Calculated properties

Within r2SCAN+rVV10, Ca4GeSe5 (110) (I4, no. 79) (outermost layer GeSe, subsurface CaSe, from the bulk band edges) is found to have an ionization energy of 5.76 eV. A (201)-oriented surface of okayamalite (Ca2SiB2O7) (outermost layer 2 O, subsurface O, from the bulk band edges) was studied in r2SCAN, where its ionization energy equals 6.92 eV. InSb(P2O7)2 (001) (Pna21, no. 33) (outermost layer O, subsurface O and O, from the bulk band edges) was studied in r2SCAN, where its ionization energy equals 10.33 eV. The (110) surface of CdZnO2 (Pna21) (ending in Cd over O, from the bulk band edges) was studied in r2SCAN, where its ionization energy equals 5.82 eV. Within HSE06, the (001) surface of YPSe3S (P-1) (ending in Se over SeS, from the bulk band edges) is found to have an ionization energy of 6.40 eV. Within r2SCAN+rVV10, In2SbP (101) (I-42d, no. 122) (outermost layer a half-occupied layer of Sb, subsurface In, from the bulk band edges) is found to have an ionization energy of 4.66 eV. GaAl3O6 (001) (P-1, no. 2) (outermost layer Al2O4, subsurface GaAl, from the bulk band edges) was studied in HSE06, where its ionization energy equals 7.81 eV. Within HSE06, SrAl2O4 (100) (P21, no. 4) (outermost layer O, subsurface 2 O, from the bulk band edges) is found to have an ionization energy of 7.37 eV.